Calculated properties

Q: What does PBEsol give for the Cu_Cr^0 defect in cubic CuCr2O4 (copper chromite) (space group Fd-3m) (supercell size: 28 atoms, reference: pure elements) (remark: doubtful)?
A: The formation enthalpy is 3.1 eV.

Task: estimate the SOGGA result for the V_C^0 defect in orthorhombic HfCo2CSi (space group Cmcm) (supercell size: 30 atoms, reference: pure elements) (remark: doubtful: it includes the strain energy of another functional's geometry).
Answer: formation enthalpy 0.7 eV

Q: What does TM give for the V_Ti^0 defect in trigonal Nb2TiZrN4 (space group P3m1) (supercell size: 32 atoms, reference: pure elements) (remark: doubtful: it includes the strain energy of another functional's geometry)?
A: The formation enthalpy is 4.1 eV.

Q: What does PBEsol give for a neutral W-on-Ru antisite in WRuCo2 (space group P4/mmm) (32-atom cell, from the pure elements)?
A: The formation enthalpy is 0.6 eV.